Q: What does SCAN give for Cd2SnGeP2As2 (C2) (remark: doubtful: it includes the strain energy of another functional's geometry)?
A: The formation energy is -0.12 eV per atom.

Q: What does DFT-r2SCAN give for K2NaGaI4 (P2/m)?
A: The formation energy is -1.40 eV per atom.